First-principles data

compound  method  remark  distance to the nearest Ta atom (at its lowest site) [Å]  height above the clean surface's outermost atom (at its lowest site) [Å]  Bader charge (at its lowest site) [e]  magnitude of its Hirshfeld spin moment (at its lowest site) [μB]
Ru monomer on Ta(110) with a quarter of the first-layer atoms replaced by Bi  r2SCAN+rVV10  a lower site may have been missed; the adatom is metastable, as it's lower once it enters or rearranges the surface; probably depends on the cell's size; the added element's arrangement is assumed  2.42  1.03  -0.88  0.00